defect complex of an oxygen vacancy and an added nitrogen atom near the a-ZrO2/a-Al2O3 heterointerface (0.1 Å deep in a-Al2O3, measured from interface 1) was studied in TASK (remark: one site in one model; shallow levels aren't counted; the defect moves or rebonds away from this site; includes a wider rearrangement of the stack; a more oxidized form may be more stable; its depth differs with its charge), where its thermodynamically stable charge state with EF at the valence band maximum of amorphous ZrO2 equals 5 e and its stable charge state at the CBM of amorphous ZrO2 equals -1 e.